Sr2GeAsSb (space group P-1, No. 2), Ga dopant on a Ge site, 1 of 6 replaced
functional: DFT (PBEsol)
density of states within about 0.4 eV of the Fermi level: 0.200 states/eV per atom

W2NbGe2Si4 (space group Fmm2, No. 42)
functional: r2SCAN meta-GGA
density of states within about 0.4 eV of the Fermi level: 0.249 states/eV per atom

MgSc4PtCu2 (space group R-3m), neutral Cu vacancy, 32-atom cell
functional: rev-vdW-DF2
density of states within about 0.4 eV of the Fermi level: 0.875 states/eV per atom

Au-Cu-In compound Au9CuIn2 (space group P4/mmm, No. 123), Ga dopant on an Au site (site 4 of 4), 1 of 18 replaced
functional: r2SCAN meta-GGA
density of states within about 0.4 eV of the Fermi level: 0.278 states/eV per atom

Ba2Pd6AlB (space group C2/m), neutral Al-on-Pd antisite, 30-atom cell
functional: DFT (PBEsol)
largest shift of a host atom: 0.652 Å

Ruddlesden-Popper Ba2ZrO4, Cs dopant on a Ba site, 1 of 10 replaced
functional: DFT (PBEsol)
remark: doubtful: the moment doesn't fit the electron count, so bands are partly filled on this k-mesh
computed widest gap near the Fermi level: 3.047 eV
computed gap between filled and empty levels: 0.000 eV

Ba-Au compound Ba3Au4, (010) thin film, ~12 Å thick
functional: r2SCAN meta-GGA
density of states within about 0.2 eV of the Fermi level: 0.549 states/eV per atom

Nb-Ir-Zn compound NbIrZn (space group P-62m, No. 189)
functional: vdW-DF3-opt1
density of states within about 0.4 eV of the Fermi level: 0.742 states/eV per atom

scandium platinum copper germanide (Sc3Pt3CuGe2) (space group P-62m, No. 189)
functional: PET-MAD-S 1.6 (machine-learned potential)
shear modulus (Hill average): 57.12 GPa
Young's modulus (Hill average): 150.7 GPa
elastic constant C11: 222.2 GPa
elastic constant C12: 101.2 GPa
elastic constant C13: 100.7 GPa
elastic constant C33: 199.1 GPa

zirconium nickel carbide (Zr4NiC3) (space group P6_3/mmc, No. 194), P dopant on a C site (site 1 of 2), 1 of 18 replaced
functional: r2SCAN+rVV10
substitution energy: 0.16 eV

titanium tantalum carbide (TiTaC) (space group P3m1, No. 156), neutral Ti-on-Ta antisite defect, 27-site supercell
functional: DFT-LDA
density of states within about 0.4 eV of the Fermi level: 0.784 states/eV per atom

Cd4ZnS4Te(11-20) slab (space group R3m, No. 160), 6.2 Å thick film
functional: DFT (PBEsol)
ionization energy: 5.69 eV

Pt-Pd compound PtPd5 (space group C2/m, No. 12), (010)-oriented surface, 4.1 Å thick film
functional: HSE06 hybrid DFT
remark: doubtful: it includes the strain energy of another functional's geometry
surface energy: 1.58 J/m²

Ca-Mg-Cu compound CaMg6Cu6 (space group C2/m, No. 12)
functional: HSE06 hybrid DFT
density of states within about 0.4 eV of the Fermi level: 0.342 states/eV per atom

US2O9 (space group P-1), neutral O vacancy (site 4 of 9), 24-atom cell
functional: HSE06 hybrid DFT
computed widest gap near the Fermi level: 4.378 eV
computed gap between filled and empty levels: 4.378 eV

Ti2C (space group Fd-3m), Y substituting for Ti, 1 in 32
functional: DFT-LDA
density of states within about 0.4 eV of the Fermi level: 0.564 states/eV per atom

HfPdZn4 (space group P4/mmm)
functional: r2SCAN meta-GGA
lattice constant a: 3.021 Å
lattice constant c: 9.979 Å

Ba-Cu-Zn compound Ba2CuZn (space group P6_3/mmc, No. 194)
functional: BEEF-vdW
density of states within about 0.2 eV of the Fermi level: 0.850 states/eV per atom

bismuth ruthenium oxide (BiRu3O6) (space group R3, No. 146), Fe dopant on a Ru site (site 2 of 3), 1 of 9 replaced
functional: r2SCAN meta-GGA
remark: doubtful: the cells may be in different spin or electronic states, so their differences needn't come from the stated change
substitution energy: -1.77 eV

manganese nickel selenide (MnNiSe4) (space group C2/m, No. 12)
functional: rev-vdW-DF2
mean distance from Se to its 3 nearest neighbours: 2.429 Å

Sn4TeS7 (space group P3m1), sheet, 1 layer
functional: rVV10
remark: doubtful
ionization energy: 6.40 eV

Sn5Te6 (space group C2/m)
functional: DFT-LDA
density of states within about 0.4 eV of the Fermi level: 0.517 states/eV per atom

titanium tantalum silicide (Ti2TaSi6) (space group C222, No. 21)
functional: N12
density of states within about 0.4 eV of the Fermi level: 0.327 states/eV per atom

magnesium nickel sulfide (Mg2NiS4) (space group Cmmm, No. 65)
functional: evGW0@PBEsol
computed band gap: 1.42 eV